DFT results

Task: estimate the DD-PBE0 on HSE06 geometries result for C_{i}–Mg_{C} in cubic diamond (carbon) (charge -1, spin 1/2, about Cs symmetry, nucleus: Mg with 11 C at 1.88 to 2.58 Å, part of the defect, 3.57 Å from the atom with the most spin) (remark: the isotropic part lacks core polarization).
Answer: A_iso(²⁵Mg) -0.15 MHz and b(²⁵Mg) = (A∥ − a)/2 0.08 MHz

Q: What does LAK ΔSCF on r2SCAN geometries give for a Ti atom (bonded to 5 N at 2.03 to 2.12 Å; 2.2 Å from the defect's centre; 2.1 Å into the electrode from the electrode's other outer plane) at an N vacancy (4.2 Å into the electrode from the electrode's outer plane) in a stack of amorphous HfO2 between TiN(001) electrodes (remark: atoms' shifts narrowly missed their lab check; one small model of the interface; the stack has a lower, rebuilt form)?
A: The change in the same atom's Ti 2p binding energy on introducing the defect is -0.25 eV.

Q: What does optB86b-vdW on r2SCAN geometries give for the point defect Be_{Mo} in MoC (molybdenum monocarbide) [P-6m2] (remark: not checked against measurements)?
A: The Be impurity formation energy, referenced to bulk Be and bulk Mo is 4.10 eV.

Q: What does HSE give for Ga_Hf near the a-HfO2/a-In3GaZn2O8 interface (0.7 Å into the amorphous HfO2 from interface 2, at a site bonded to 8 O) (remark: one site in one model; this method missed its lab check)?
A: The (0/-1) charge transition level above the a-In3GaZn2O8 VBM is 1.08 eV, the depth of the (0/-1) defect level below the conduction band edge of amorphous In3GaZn2O8 is 1.18 eV, the (0/-1) charge transition level above the a-HfO2 VBM is 1.04 eV and the depth of the (0/-1) defect level below the conduction band edge of amorphous HfO2 is 4.52 eV.

Q: What does r2SCAN on HSE06 geometries give for Zr_{Hf}–Sc_{Hf} in monoclinic hafnia (charge +1, spin 1, about C1 symmetry, nucleus: Hf with 7 O at 2.04 to 2.24 Å, 2.16 Å from the atom with the most spin) (remark: the isotropic part lacks core polarization)?
A: The isotropic hyperfine coupling constant of ¹⁷⁷Hf is -8.91 MHz and the axial part (A∥ − A_iso)/2 of the ¹⁷⁷Hf hyperfine tensor is -0.32 MHz.

Q: What does r2SCAN on HSE06 geometries give for Ca_{Al}–Ca_{Al} in AlN (aluminum nitride) (charge +1, spin 3/2, about C1 symmetry, nucleus: N with 3 Al at 1.90 to 1.94 Å and 1 Ca at 2.22 Å, 3.82 Å from the atom with the most spin) (remark: the ground state is unsure; in a test radical the isotropic part was over 25% off the all-electron value)?
A: The a_iso(¹⁴N) is 14.0 MHz and the ¹⁴N anisotropic hyperfine constant b (A∥ = a + 2b) is 11.2 MHz.

Task: estimate the HISS result for Ge on P's site in zinc-blende GaP [F-43m] (net spin 1 μB at charge 0 and 0 μB at charge -1) (remark: such values missed their lab check).
Answer: 1D effective phonon energy ħΩ, charge 0, 0/-1 CCD 21 meV, reorganization energy in charge state -1, from the optimized geometry of charge state 0 0.33 eV, Huang–Rhys S of the final charge state -1 after a vertical transition at the geometry of charge state 0 11, 1D effective phonon energy ħΩ, charge -1, 0/-1 CCD 28 meV and FWHM at 0 K of the luminescence from electron capture by a centre of charge 0 0.24 eV

Task: estimate the r²SCAN result for an In atom (bonded to 5 O; 3.39 Å from the defect) at an O vacancy (charge +2; the missing O was bonded to 1 In and 3 Zn; nearest metals Zn at 1.8 Å, In at 2.5 Å, Zn at 2.5 Å, Zn at 2.6 Å and In at 3.3 Å) in non-crystalline In-Zn oxide of metal composition In:Zn = 1:2 (remark: not checked against measurements; a learned potential made the glass; includes a lasting rearrangement of the glass; without the cell's charged background, about 0.2 eV higher per unit of positive charge; with the core hole its sign may differ).
Answer: In 1s binding energy shift without final-state effects, relative to the In average in the defect-free film 0.36 eV and change in the atom's initial-state In 1s binding energy on introducing the defect 0.42 eV